Formula	Symmetry	System	expt.	Method	Remark	Result
wurtzite BP	P63mc	-3% uniaxial strain along [11-20]	unstrained BP (zinc blende, F-43m): band gap = 2.0 eV	HSE06 hybrid DFT	-	calculated bandgap energy 1.4 eV
LiAgSbNbO6	R3	-	-	GGA-PBE	-	average volume per atom 12 Å3/atom
Ga4BiAs2Sb	Pmm2	-	-	vdW-DF	-	heat of formation -0.2 eV/atom
NbZr₂HfO₈	#115	-	-	GGA-PBE	doubtful: it includes the strain energy of another functional's geometry	heat of formation -3.1 eV/atom
Cu₈PdMg₃	#115	[100]–[001] shear strain: +6.75%	-	EAM (force field)	-	E(ε) − E(0) 9.462 meV/atom; shear stress τ 3.030 GPa
Zn₃CdSe₂Te₂	#6	under 1.5 GPa	-	GGA-PBEsol	doubtful	direction-averaged hole mass m_h (harmonic mean) 0.452 m_0
GeSiO4	I-4	-	-	GGA-PBE	-	calculated bandgap energy 4.6 eV
SnHgPb₄S₆	#164	-	-	DFT-LDA	-	direction-averaged hole mass m_h (harmonic mean) 0.273 m_0
GaTe	-	2D slab, ε_biax = +2.4% in plane	-	HSE06 hybrid DFT	-	calculated E_g^dir 1.869 eV
In7NP6	Imm2	-	-	PET-MAD-S 1.6+D3(BJ) (machine-learned potential)	-	G_H 33.26 GPa; modulus of elasticity (Hill average) 86.60 GPa
Ti3Co3GeSi2	P-62m	-	-	GGA-PBEsol	-	heat of formation -0.8 eV/atom
Zr₂Hf₂S₃Se₅	#156	+3% (0001) biaxial strain	-	DFT-LDA	-	E(ε) − E(0) 18.95 meV/atom; mean in-plane normal stress in the tension-positive convention 4.223 GPa
MnNiLiO₄	#74	-	-	r2SCAN meta-GGA	-	magnetic moment 0.6 μB/atom
Ni8In3Bi	P-6m2	at 6 GPa	-	GGA-PBE	-	average volume per atom 14 Å3/atom
AlGaAsSb	#25	-	-	DFT-LDA	-	average volume per atom 25 Å3/atom
Ni2TlAl	P4/mmm	-	-	MACE-MPA-0 (machine-learned potential)	-	bulk elastic modulus 127 GPa